First-principles data

Crystal, Space group, System, Method, Result
HfTi2NbN4, P4mm, "+1.5% biaxial strain in the (100) plane, other dimensions held", PBEsol, DOS within ~0.2 eV of EF 0.410 states/eV per atom; elastic strain energy 9.364 meV atom⁻¹; average in-plane stress (tensile positive) 9.768 GPa
cubic SrF2, Fm-3m, -, r2SCAN, calculated band gap 7.40 eV